Simulation summary

formula; case; theory; remark; Hf 4f7/2 binding energy shift relative to Hf bonded to 4 N in gas-phase Hf(NEtMe)4 [eV]
hydroxylated monoclinic HfO2(-111), with 2.3 terminal OH and 2.3 bridging OH per nm²; "Hf atom (in C3H9HfNO; bonded to N and O, and to 3 O of the surface) of the adsorbed product of the step (O)2Hf(NEtMe)2* + H2O → (O)2Hf(NEtMe)(OH)* + HNEtMe (earlier: Hf(NEtMe)4 binds at O-H and loses NEtMe as HNEtMe, then the grafted group loses NEtMe as HNEtMe to another O-H), coverage 0.76 per nm²"; PBEsol ΔSCF on r2SCAN+rVV10 geometries; "not checked against measurements; the product may have lower forms; less sure for a transition metal in a compound"; 0.63